First-principles data

ordered Cs₀.₅Rb₀.₅LiSe (P4mm)
functional: DFT (PBEsol)
stiffness matrix element C13: 13.95 GPa
stiffness matrix element C33: 28.35 GPa
stiffness matrix element C44: 9.72 GPa
νH: 0.248
vL (polycrystal): 3.080 km/s
transverse sound velocity vt of the polycrystalline aggregate: 1.784 km/s

Zr₃Y (P-6m2)
functional: DFT (PBEsol)
stiffness matrix element C13: 51.53 GPa
stiffness matrix element C33: 147.2 GPa
stiffness matrix element C44: 32.66 GPa
intraband plasma frequency ωp (isotropic average): 3.229 eV
Drude ħω_p (ab-plane component): 3.402 eV
unscreened plasma frequency along c: 2.852 eV

CuNiIr (I4mm)
functional: DFT (PBEsol)
stiffness matrix element C13: 206.1 GPa
stiffness matrix element C33: 264.4 GPa
stiffness matrix element C44: 139.6 GPa
νH: 0.320
vL (polycrystal): 5.102 km/s
transverse sound velocity vt of the polycrystalline aggregate: 2.623 km/s

BaNa₂S₂ (I4/mmm)
functional: BEEF-vdW
stiffness matrix element C13: 16.34 GPa
stiffness matrix element C33: 76.81 GPa
stiffness matrix element C44: 1.81 GPa
νH: 0.378
vL (polycrystal): 3.805 km/s
transverse sound velocity vt of the polycrystalline aggregate: 1.683 km/s

MoNbTiGe (P4mm)
functional: hybrid DFT (HSE06)
stiffness matrix element C13: 123.4 GPa
stiffness matrix element C33: 351.2 GPa
stiffness matrix element C44: 95.11 GPa
νH: 0.298
vL (polycrystal): 6.199 km/s
transverse sound velocity vt of the polycrystalline aggregate: 3.325 km/s

AuScO₂ (R-3m)
functional: DFT (PBEsol)
stiffness matrix element C13: 118.8 GPa
stiffness matrix element C33: 388.4 GPa
stiffness matrix element C44: 18.70 GPa
νH: 0.367
vL (polycrystal): 4.992 km/s
transverse sound velocity vt of the polycrystalline aggregate: 2.285 km/s

PdV₂C (R3m)
functional: DFT (PBEsol)
stiffness matrix element C13: 151.4 GPa
stiffness matrix element C33: 403.6 GPa
stiffness matrix element C44: 77.02 GPa
νH: 0.314
vL (polycrystal): 6.715 km/s
transverse sound velocity vt of the polycrystalline aggregate: 3.499 km/s

V2Co3 (I4/mmm)
functional: DFT (PBEsol)
stiffness matrix element C13: 182.4 GPa
stiffness matrix element C33: 375.8 GPa
stiffness matrix element C44: 114.6 GPa
largest atomic spin magnetic moment: 1.125 Bohr magnetons
νH: 0.336
vL (polycrystal): 6.530 km/s

Al₂CO (P-4m2)
functional: DFT (r2SCAN)
stiffness matrix element C13: 126.6 GPa
stiffness matrix element C33: 179.9 GPa
stiffness matrix element C44: 148.5 GPa
νH: 0.238
vL (polycrystal): 9.954 km/s
transverse sound velocity vt of the polycrystalline aggregate: 5.834 km/s

MgCa₂S₃ (P-3m1)
functional: DFT (PBEsol)
stiffness matrix element C13: 40.91 GPa
stiffness matrix element C33: 118.5 GPa
stiffness matrix element C44: 47.71 GPa
νH: 0.236
vL (polycrystal): 6.760 km/s
transverse sound velocity vt of the polycrystalline aggregate: 3.973 km/s

InMgTlCl₆ (P312)
functional: DFT (PBEsol)
stiffness matrix element C13: 14.79 GPa
stiffness matrix element C33: 19.99 GPa
stiffness matrix element C44: 8.55 GPa
νH: 0.323
vL (polycrystal): 2.977 km/s
transverse sound velocity vt of the polycrystalline aggregate: 1.522 km/s

VAuAl (P63/mmc)
functional: HSE12
remark: not the ground state
stiffness matrix element C13: 53.06 GPa
stiffness matrix element C33: 190.6 GPa
stiffness matrix element C44: 43.85 GPa
largest atomic spin magnetic moment: 2.621 Bohr magnetons
νH: 0.276
vL (polycrystal): 4.710 km/s

PbGaAlS4 (P4/nbm)
functional: DFT (PBEsol)
stiffness matrix element C13: 21.69 GPa
stiffness matrix element C33: 116.0 GPa
stiffness matrix element C44: 21.76 GPa
νH: 0.271
vL (polycrystal): 4.032 km/s
transverse sound velocity vt of the polycrystalline aggregate: 2.261 km/s

ordered Cd₀.₇₅Zn₀.₂₅Se (P-4m2)
functional: DFT (PBEsol)
stiffness matrix element C13: 48.40 GPa
stiffness matrix element C33: 70.83 GPa
stiffness matrix element C44: 24.95 GPa
νH: 0.354
vL (polycrystal): 3.760 km/s
transverse sound velocity vt of the polycrystalline aggregate: 1.786 km/s

YHBrI (P63mc)
functional: rVV10
stiffness matrix element C13: 9.88 GPa
stiffness matrix element C33: 36.51 GPa
stiffness matrix element C44: 7.60 GPa
νH: 0.262

ZnNaKTe₂ (I-4m2)
functional: WC
stiffness matrix element C13: 9.57 GPa
stiffness matrix element C33: 35.36 GPa
stiffness matrix element C44: 2.39 GPa
νH: 0.349
vL (polycrystal): 2.589 km/s
transverse sound velocity vt of the polycrystalline aggregate: 1.248 km/s

YLiSTe (R-3m)
functional: DFT (PBEsol)
stiffness matrix element C13: 34.19 GPa
stiffness matrix element C33: 74.43 GPa
stiffness matrix element C44: 26.93 GPa
νH: 0.323
vL (polycrystal): 4.162 km/s
transverse sound velocity vt of the polycrystalline aggregate: 2.127 km/s

NiCoZrSi₂ (I-4m2)
functional: DFT (PBEsol)
stiffness matrix element C13: 156.5 GPa
stiffness matrix element C33: 311.4 GPa
stiffness matrix element C44: 112.1 GPa
largest atomic spin magnetic moment: 0.366 Bohr magnetons
νH: 0.283
vL (polycrystal): 6.738 km/s

YTeH (P6₃/mmc)
functional: optPBE-vdW
stiffness matrix element C13: 33.84 GPa
stiffness matrix element C33: 140.5 GPa
stiffness matrix element C44: 58.16 GPa
νH: 0.191
vL (polycrystal): 4.785 km/s
transverse sound velocity vt of the polycrystalline aggregate: 2.957 km/s

YSrNO (P4/mmm)
functional: DFT (PBEsol)
stiffness matrix element C13: 59.28 GPa
stiffness matrix element C33: 221.7 GPa
stiffness matrix element C44: 81.75 GPa
νH: 0.216
vL (polycrystal): 6.702 km/s
transverse sound velocity vt of the polycrystalline aggregate: 4.034 km/s

GaZnCo₆Si₄ (P6/mmm)
functional: DFT (PBEsol)
stiffness matrix element C13: 110.9 GPa
stiffness matrix element C33: 355.0 GPa
stiffness matrix element C44: 103.4 GPa
largest atomic spin magnetic moment: 0.390 Bohr magnetons
νH: 0.263
vL (polycrystal): 7.055 km/s

ZnPdCaGe (R3m)
functional: DFT (PBEsol)
stiffness matrix element C13: 33.29 GPa
stiffness matrix element C33: 76.19 GPa
stiffness matrix element C44: 21.26 GPa
intraband plasma frequency ωp (isotropic average): 4.795 eV
Drude ħω_p (ab-plane component): 5.171 eV
unscreened plasma frequency along c: 3.937 eV

HgSnCs₂Cl₆ (R-3)
functional: DFT (r2SCAN)
stiffness matrix element C13: 23.88 GPa
stiffness matrix element C33: 38.24 GPa
stiffness matrix element C44: 10.94 GPa
νH: 0.361
vL (polycrystal): 3.172 km/s
transverse sound velocity vt of the polycrystalline aggregate: 1.478 km/s

RhMoNbTa (P4mm)
functional: DFT (PBEsol)
stiffness matrix element C13: 171.7 GPa
stiffness matrix element C33: 372.5 GPa
stiffness matrix element C44: 78.80 GPa
intraband plasma frequency ωp (isotropic average): 5.087 eV
Drude ħω_p (ab-plane component): 5.072 eV
unscreened plasma frequency along c: 5.118 eV

VHf₃C₂Si₂ (P3m1)
functional: DFT (PBEsol)
stiffness matrix element C13: 128.1 GPa
stiffness matrix element C33: 317.8 GPa
stiffness matrix element C44: 154.7 GPa
largest atomic spin magnetic moment: 0.281 Bohr magnetons
νH: 0.239
vL (polycrystal): 5.818 km/s

Cd5HgSSe5 (R3)
functional: DFT (PBEsol)
stiffness matrix element C13: 38.30 GPa
stiffness matrix element C33: 84.03 GPa
stiffness matrix element C44: 12.99 GPa
νH: 0.370
vL (polycrystal): 3.499 km/s
transverse sound velocity vt of the polycrystalline aggregate: 1.591 km/s

ZnAgAu₂ (P4/mmm)
functional: DFT (PBEsol)
stiffness matrix element C13: 140.0 GPa
stiffness matrix element C33: 153.3 GPa
stiffness matrix element C44: 55.32 GPa
νH: 0.413
vL (polycrystal): 3.499 km/s
transverse sound velocity vt of the polycrystalline aggregate: 1.348 km/s

AuRbF₆ (R-3)
functional: BEEF-vdW
stiffness matrix element C13: 7.28 GPa
stiffness matrix element C33: 37.59 GPa
stiffness matrix element C44: 4.19 GPa
νH: 0.307
vL (polycrystal): 2.447 km/s
transverse sound velocity vt of the polycrystalline aggregate: 1.291 km/s

AgNiSc₂ (P4/mmm)
functional: DFT (PBEsol)
stiffness matrix element C13: 87.19 GPa
stiffness matrix element C33: 124.8 GPa
stiffness matrix element C44: 43.95 GPa
intraband plasma frequency ωp (isotropic average): 5.382 eV
Drude ħω_p (ab-plane component): 5.410 eV
unscreened plasma frequency along c: 5.325 eV

InGa4P5 (I-4)
functional: DFT (PBEsol)
stiffness matrix element C13: 58.69 GPa
stiffness matrix element C33: 125.3 GPa
stiffness matrix element C44: 61.21 GPa
νH: 0.253
theoretical Vickers hardness (Hv, empirical model): 7.215 GPa
vL (polycrystal): 5.778 km/s

ZnLu₂La (P4mm)
functional: DFT (PBEsol)
stiffness matrix element C13: 39.36 GPa
stiffness matrix element C33: 67.27 GPa
stiffness matrix element C44: 38.93 GPa
intraband plasma frequency ωp (isotropic average): 3.361 eV
Drude ħω_p (ab-plane component): 3.722 eV
unscreened plasma frequency along c: 2.488 eV

GaNiIr₂ (P4/mmm)
functional: DFT (PBEsol)
stiffness matrix element C13: 248.0 GPa
stiffness matrix element C33: 337.1 GPa
stiffness matrix element C44: 176.3 GPa
νH: 0.350
vL (polycrystal): 4.929 km/s
transverse sound velocity vt of the polycrystalline aggregate: 2.367 km/s